Computed values

gas-phase dissociation AlMe2(SiCl3)⁻ → AlMe(SiCl3) + CH3⁻ | ωB97M-V//ωB97X-D3(BJ) (remark: not checked against measurements) | dissociation energy at 0 K: 4.52 eV
dissociation of BiOF⁻ into BiF and O⁻ in the gas phase | ωB97M-V//ωB97X-D3(BJ) (remark: not checked against measurements) | dissociation energy at 0 K: 3.84 eV
gas-phase dissociation W(tBu)Cl5⁺ (rearranged) → W(tBu)Cl4 + Cl⁺ | ωB97M-V//ωB97X-D3(BJ) (remark: not checked against measurements) | dissociation energy at 0 K: 8.10 eV
gas-phase reaction MoO₂(OH)₂⁻ → MoO₂(OH)⁻ + OH | ωB97M-V//ωB97X-D3(BJ) (remark: not checked against measurements) | dissociation energy at 0 K: 4.14 eV
dissociation of NiBr(NH₂)⁻ into Ni(NH₂) and Br⁻ in the gas phase | ωB97M-V//ωB97X-D3(BJ) (remark: not checked against measurements) | dissociation energy at 0 K: 2.42 eV
the gas-phase dissociation TaOCl⁻ → TaCl + O⁻ | ωB97M-V//ωB97X-D3(BJ) (remark: not checked against measurements; a ground state's spin is unsure) | dissociation energy at 0 K: 8.13 eV
the gas-phase dissociation Mn(allyl)⁺ → Mn⁺ + allyl | ωB97M-V//ωB97X-D3(BJ) (remark: not checked against measurements) | dissociation energy at 0 K: 1.80 eV
gas-phase dissociation SnCl4(NCMe)⁻ (in loosely held pieces) → SnCl3(NCMe) + Cl⁻, NCMe: acetonitrile | ωB97M-V//ωB97X-D3(BJ) (remark: not checked against measurements) | dissociation energy at 0 K: 2.47 eV
gas-phase dissociation SnH2(vinyl)⁺ → SnH(vinyl)⁺ (rearranged) + H | ωB97M-V//ωB97X-D3(BJ) (remark: not checked against measurements) | dissociation energy at 0 K: 1.55 eV
the gas-phase dissociation SiOBr⁻ → SiBr + O⁻ | ωB97M-V//ωB97X-D3(BJ) (remark: not checked against measurements) | dissociation energy at 0 K: 7.42 eV
gas-phase dissociation ZrF2(NMe2)2⁺ → ZrF(NMe2)2 + F⁺ | ωB97M-V//ωB97X-D3(BJ) (remark: not checked against measurements) | dissociation energy at 0 K: 16.51 eV
the gas-phase dissociation AlMe2(NHMe)⁻ → AlMe(NHMe)⁻ + CH3 | ωB97M-V//ωB97X-D3(BJ) (remark: not checked against measurements; the ion is at best metastable) | dissociation energy at 0 K: 2.25 eV
gas-phase dissociation Mo(NtBu)2F2⁻ → Mo(NtBu)2F + F⁻ | ωB97M-V//ωB97X-D3(BJ) (remark: not checked against measurements) | dissociation energy at 0 K: 3.33 eV
gas-phase dissociation Hnacnac⁺ → CH3NC(CH3)CHC(CH3)NH⁺ (rearranged) + CH3, parent molecule: N,N'-dimethyl-2,4-pentanediimine (enamine) | ωB97M-V//ωB97X-D3(BJ) (remark: not checked against measurements) | dissociation energy at 0 K: 0.94 eV
the gas-phase dissociation GeCl3(NMe2)⁺ → GeCl2(NMe2)⁺ + Cl | ωB97M-V//ωB97X-D3(BJ) (remark: not checked against measurements) | dissociation energy at 0 K: 2.69 eV
gas-phase reaction SnH₂(NH₂)⁻ → SnH₂⁻ + NH₂ | ωB97M-V//ωB97X-D3(BJ) (remark: not checked against measurements) | dissociation energy at 0 K: 2.71 eV
dissociation of CClBrI₂⁻ into CClI₂ and Br⁻ in the gas phase | ωB97M-V//ωB97X-D3(BJ) (remark: not checked against measurements) | dissociation energy at 0 K: 0.76 eV
the gas-phase dissociation HfF2(NMe2)2⁺ → HfF2(NMe2)⁺ + NMe2 | ωB97M-V//ωB97X-D3(BJ) (remark: not checked against measurements) | dissociation energy at 0 K: 3.09 eV
gas-phase dissociation WO2(OEt)2⁻ → WO2(OEt)⁻ + OEt | ωB97M-V//ωB97X-D3(BJ) (remark: not checked against measurements; a structure keeps a stray imaginary mode) | dissociation energy at 0 K: 3.41 eV
the gas-phase dissociation i-C3F7I⁺ → i-C3F7 + I⁺, parent molecule: heptafluoro-2-iodopropane | ωB97M-V//ωB97X-D3(BJ) (remark: not checked against measurements) | dissociation energy at 0 K: 2.22 eV
gas-phase dissociation pyrimidine⁺ (rearranged) → C4H3N2⁺ (SMILES [c]1cncnc1) + H | ωB97M-V//ωB97X-D3(BJ) (remark: not checked against measurements) | dissociation energy at 0 K: 4.47 eV
gas-phase dissociation GaCl2(NEt2)⁺ → GaCl(NEt2) + Cl⁺ | ωB97M-V//ωB97X-D3(BJ) (remark: not checked against measurements) | dissociation energy at 0 K: 9.26 eV
the gas-phase dissociation PH2(SiH3)⁺ → PH(SiH3) + H⁺ | ωB97M-V//ωB97X-D3(BJ) (remark: not checked against measurements) | dissociation energy at 0 K: 7.93 eV
GeCl(CO)⁺ + Cl dissociation pathway of isolated GeCl₂(CO)⁺ | ωB97M-V//ωB97X-D3(BJ) (remark: not checked against measurements) | dissociation energy at 0 K: 1.45 eV
SnCl(NH₃)⁺ + Cl dissociation pathway of isolated SnCl₂(NH₃)⁺ | ωB97M-V//ωB97X-D3(BJ) (remark: not checked against measurements) | dissociation energy at 0 K: 1.57 eV
gas-phase dissociation GeH2(iBu)⁺ → GeH(iBu)⁺ + H | ωB97M-V//ωB97X-D3(BJ) (remark: not checked against measurements) | dissociation energy at 0 K: 3.35 eV
the gas-phase dissociation CCl2BrI⁺ → CClBrI + Cl⁺ | ωB97M-V//ωB97X-D3(BJ) (remark: not checked against measurements; the ion is at best metastable) | dissociation energy at 0 K: 6.31 eV
the gas-phase dissociation BHBr2⁻ → BHBr + Br⁻ | ωB97M-V//ωB97X-D3(BJ) (remark: not checked against measurements) | dissociation energy at 0 K: 1.66 eV
gas-phase reaction Rh(C₂H₄)₂⁻ → Rh(C₂H₄)⁻ + C₂H₄ | ωB97M-V//ωB97X-D3(BJ) (remark: not checked against measurements; unsure, as CCSD(T) disagrees; spin-contaminated) | dissociation energy at 0 K: 1.98 eV
gas-phase reaction H₃PO₄⁻ → PO(OH)₂⁻ + OH, parent molecule: phosphoric acid | ωB97M-V//ωB97X-D3(BJ) (remark: not checked against measurements; the ion is at best metastable) | dissociation energy at 0 K: 2.57 eV
TaCl₃⁺ + H dissociation pathway of isolated TaHCl₃⁺ | ωB97M-V//ωB97X-D3(BJ) (remark: not checked against measurements) | dissociation energy at 0 K: 3.04 eV
reaction ZnCl₂(OH₂)⁺(g) → ZnCl₂(g) + H₂O⁺(g) | ωB97M-V//ωB97X-D3(BJ) (remark: not checked against measurements) | dissociation energy at 0 K: 2.62 eV